Computed values

| Formula | Space group | System | Theory | Remark | Result |
|---|---|---|---|---|---|
| Ba4PdSeI2 | P2/m | neutral Se-on-I antisite defect (site 1 of 2), 32-atom simulation cell | HSE06 hybrid DFT | - | average DOS within approximately ±0.4 eV of the Fermi level 0.541 states/eV per atom |
| SnPt3Se8 | P-3m1 | Nb at the Pt position (site 1 of 2), on 1 of 9 sublattice sites | r2SCAN meta-GGA | - | average DOS within approximately ±0.4 eV of the Fermi level 0.173 states/eV per atom |
| Ru7IrSi8 | Fmmm | neutral Ir-on-Si antisite defect (next to 8 Ru), 32-atom simulation cell | r2SCAN meta-GGA | doubtful | average DOS within approximately ±0.4 eV of the Fermi level 0.393 states/eV per atom |
| A15 Ta3Au | Pm-3n | Sc substituting for Ta, 4.17% Sc | DFT (PBEsol) | - | average DOS within approximately ±0.4 eV of the Fermi level 1.050 states/eV per atom |
| Nb3MoN4 | Amm2 | C at the N position (next to 1 Mo and 5 Nb), doped with 25% carbon | SOGGA | - | average DOS within approximately ±0.4 eV of the Fermi level 0.175 states/eV per atom |
| ZrRuCoGa | F-43m | Mn at the Co position, doped with 25% manganese | HSE03 | - | average DOS within approximately ±0.4 eV of the Fermi level 0.275 states/eV per atom; spin polarisation of the electronic states near the Fermi level 43.69 %; total spin magnetic moment of the cell 4.058 μB; largest atomic spin magnetic moment 3.907 μB |
| Ti3MoRu2 | P4/mmm | - | DFT (PBEsol) | - | average DOS within approximately ±0.4 eV of the Fermi level 0.670 states/eV per atom |
| CeNiZn | P-62m | neutral Ni vacancy (9-fold site), 27-atom cell | HSE06 hybrid DFT | - | average DOS within approximately ±0.4 eV of the Fermi level 0.837 states/eV per atom |
| Nb4MoS10 | R3m | neutral missing S atom (site 1 of 10), 45-atom simulation cell | rVV10 | - | average DOS within approximately ±0.4 eV of the Fermi level 0.571 states/eV per atom |
| Zr4NbC4 | I4/m | - | HISS | - | average DOS within approximately ±0.4 eV of the Fermi level 0.350 states/eV per atom |
| PdCo2AuIn6 | Pm | - | SCAN | - | average DOS within approximately ±0.4 eV of the Fermi level 0.528 states/eV per atom |
| ordered Ta1.5Nb0.5MnRu3 | I4mm | - | PBEsol+SOC | - | average DOS within approximately ±0.4 eV of the Fermi level 0.682 states/eV per atom; largest atomic spin magnetic moment 3.556 μB; maximum absolute local orbital moment 0.028 μB; energy relative to the composition-weighted average of Ta2MnRu3 and Nb2MnRu3 in their P4/mmm forms -0.103 meV atom⁻¹ |